Calculations on a neutral silver-on-tin antisite (Ag_Sn) in Ag3Se3Sn in No. 148 (28-atom host supercell) with vdW-DF yield a density of states N(E) averaged over approximately E_F ± 0.4 eV of 0.256 states/eV per atom. With r2SCAN, we obtain for a neutral sulfur-on-tin antisite (S_Sn) in PbS5Sn4 in No. 79 (30-atom host supercell) a mean outward relaxation of the nearest neighbours around the defect of 0.283 Å. Calculations on the (110) surface of Y3Co2Ni in P4/mmm (4.7 Å film) with HSE06 (remark: doubtful: it includes the strain energy of another functional's geometry) yield a surface energy per unit area of 1.46 J/m2. Calculations on a neutral scandium-on-yttrium antisite (Sc_Y) (site 1 of 2) in InN6Sc2Y3 in No. 164 (supercell size: 36 atoms, reference: pure elements) with SevenNet-0 (machine-learned potential) yield a defect formation energy of -0.38 eV. With r2SCAN, we obtain for the (010) surface of Be2ZnTe3 in Cc (6.1 Å film) an EA of 3.77 eV. Measurements on O3TiY (Pnma) find an ordered moment of 0.77 μB (powder, for Ti, low temperature, neutron diffraction). Calculations on O3TiY in No. 161 with PBEsol yield a density of states N(E) averaged over approximately E_F ± 0.4 eV of 0.414 states/eV per atom, a spin polarization ratio near the Fermi energy of 62.03 %, a Voigt–Reuss–Hill shear modulus of 68.85 GPa, an E_VRH of 181.4 GPa, a max. Γ phonon freq. (computed cell) of 543.7 cm⁻¹ and a maximum local spin moment of 0.656 μB. With PET-OMAD-S (machine-learned potential), we obtain for InNb5 in No. 123 an elastic modulus C44 of 32.81 GPa, an isotropic Poisson ratio (VRH) of 0.381, a polycrystalline longitudinal elastic wave velocity v_l of 4.625 km/s, a transverse wave speed c_T in a polycrystalline solid of 2.031 km/s and a θ_D from the mean sound velocity of 259.6 K. With r2SCAN, we obtain for a Fe8Sn(001) slab in No. 139 (3.6 Å thick layer) a computed band gap E_g of 0.00 eV. With PBEsol, we obtain for CoSiZr in No. 11 a V/N of 14.4 Å³/atom. With SevenNet-l3i5 (machine-learned potential), we obtain for In3Ir4O14Y in No. 166 a formation energy per atom of -1.38 eV per atom. Experimentally, undoped CuInS2 (chalcopyrite, I-42d) has a band gap of 1.53 eV (300 K). With PBEsol, we obtain for tungsten replacing indium (W_In) in roquesite (CuInS2) (1-in-10 replacement) a computed largest energy gap near the Fermi level of 0.293 eV and a computed electronic gap between occupied and empty levels of 0.000 eV. Calculations on CsK2Au2 in Cmc21 with PET-MAD-S 1.6 (machine-learned potential) yield a lowest optical phonon frequency at Γ (imaginary shown as negative) of 24.22 cm⁻¹. With MS-B86bl, we obtain for a MoTa2Ti(010) slab in No. 71 (9.2 Å thick layer) a work function of 4.58 eV. Calculations on Ge5MoN8 in No. 51 (closely spaced dopants) with TPSS (remark: doubtful: the moment doesn't fit the electron count, so bands are partly filled on this k-mesh) yield a total spin magnetic moment of the cell of 1.333 μB and a maximum local spin moment of 0.535 μB. With HSE06, we obtain for a neutral gallium-on-rhodium antisite (Ga_Rh) in CuGaRhTa in No. 216 (32-atom host supercell) a computed largest energy gap near the Fermi level of 0.229 eV and a computed electronic gap between occupied and empty levels of 0.000 eV. With PET-OMat-S (machine-learned potential), we obtain for O3VZn in No. 63 a lowest optical phonon frequency at Γ (imaginary shown as negative) of 89.56 cm⁻¹. Calculations on an IrV3Zr2(10-10) slab in No. 194 (4.4 Å thick layer) with HSE06 yield a work function of 3.47 eV. With HSE06, we obtain for an In5S7(110) slab in No. 12 (7.2 Å thick layer) (remark: doubtful: it includes the strain energy of another functional's geometry) a surface energy per unit area of 0.35 J/m2. With HSE06, we obtain for neutral boron at an interstitial site (B_i) in MoPdSe6Zr in No. 8 (supercell size: 27 atoms, reference: pure elements) (remark: doubtful: it includes the strain energy of another functional's geometry) a defect formation energy of 1.24 eV. Calculations on a (100) film of Zr2Ni2Sb (about 10 Å thick (on the ordered crystal's own axes), with Cu for the outermost Ni) with PBEsol yield an average nearest-neighbor distance of 2.558 Å, a thickness t measured between outermost atomic centres of 8.727 Å and a separation between a replacement atom and the closest atom in the rest of the thin film of 2.437 Å. Calculations on a BiO6Pb2Ru(001) slab in No. 14 (4.2 Å thick layer) with LDA (remark: not the ground state) yield a net spin moment of 0.00 μ_B/atom. Calculations on the (100) surface of Y2SiS in I41/amd (11.2 Å film) with r2SCAN yield a computed band gap E_g of 0.00 eV. Calculations on neutral oxygen at an interstitial site (O_i) in AgF3 in No. 204 (32-atom host supercell) with HSE06 yield a density of states N(E) averaged over approximately E_F ± 0.4 eV of 0.181 states/eV per atom. With LDA, we obtain for the (100) surface of WMoIrAg in Pmma (8.9 Å film) a work function of 5.22 eV. With PBEsol, we obtain for Co4Mo3NbSi4 in No. 6 a formation energy per atom of -0.62 eV per atom. With r2SCAN, we obtain for FeNi3 in No. 194 a unit-cell parameter a of 4.977 Å, a cell parameter along the c axis of 4.041 Å, a mass density of 8.887 g/cm³, an average nearest-neighbor distance of 2.468 Å and a shortest interatomic contact of 2.461 Å. Calculations on a neutral Ti-on-Al antisite in TiMo5PtAl in Pmm2 (32-atom cell) with r2SCAN yield a density of states N(E) averaged over approximately E_F ± 0.4 eV of 0.865 states/eV per atom. Calculations on a thin film exposing the (110) face of Mg2MnS6Sc2 (thickness: approx. 10 Å, indexing: ordered cell, substitution: Te for outermost S) with mBEEF yield an ionisation energy of 5.68 eV. With r2SCAN+SOC, we obtain for an AgCaGaMg(110) slab in No. 216 (12.2 Å thick layer) (remark: doubtful: it includes the strain energy of another functional's geometry) a surface energy per unit area of 0.75 J/m2. With LDA, we obtain for an Al4GePt(101) slab in No. 123 (13.8 Å thick layer) a work function of 4.16 eV. Calculations on the (110) surface of SrHN in I4mm (7.9 Å film) with HSE06 yield a vertical distance between the film's topmost and bottommost nuclei of 7.116 Å and a shortest interatomic contact of 1.028 Å. With HSE03, we obtain for a La2PtSi2(010) slab in No. 12 (6.4 Å thick layer) a computed band gap E_g of 0.00 eV.